CAM-B3LYP run on WSnS4 [P-3m1], neutral S-on-W antisite, 48-atom cell (remark: doubtful) finished: cell spin magnetic moment = 0.500 μ_B, maximum spin magnetic moment on a single atom = 0.094 μ_B
r2SCAN run on ZnMoF6, Fe_Mo center in a sheet, 1 in 4 finished: cell spin magnetic moment = 10 μ_B, maximum spin magnetic moment on a single atom = 4.181 μ_B
r2SCAN run on CsYZnTe3 [No. 63], Ni_Zn center, 1 in 6 finished: cell spin magnetic moment = 2 μ_B, maximum spin magnetic moment on a single atom = 1.323 μ_B
AM05 run on CsMgH3 [No. 166], O_H center (site 1 of 2), 11.1% O finished: cell spin magnetic moment = 0.981 μ_B, maximum spin magnetic moment on a single atom = 0.235 μ_B
AM05 run on sanmartinite (zinc tungstate), Ga_W center, 1 in 4 finished: cell spin magnetic moment = 3 μ_B, maximum spin magnetic moment on a single atom = 0.776 μ_B
HSE06 run on Rb2ReBr6 [No. 225], V_Re^{0} center, 36-atom cell (remark: not the ground state) finished: cell spin magnetic moment = 11 μ_B, maximum spin magnetic moment on a single atom = 1.863 μ_B
LDA run on TaPtAl [No. 216], Al_Pt^{0} center, 24-atom cell (remark: doubtful: the moment doesn't fit the electron count, so bands are partly filled on this k-mesh) finished: cell spin magnetic moment = 0.771 μ_B, maximum spin magnetic moment on a single atom = 0.122 μ_B
r2SCAN+D4 run on BeZnSe2 [No. 8], V_Be^{0} center (site 2 of 2), 32-atom cell (remark: doubtful: the moment doesn't fit the electron count, so bands are partly filled on this k-mesh) finished: cell spin magnetic moment = 1.185 μ_B, maximum spin magnetic moment on a single atom = 0.223 μ_B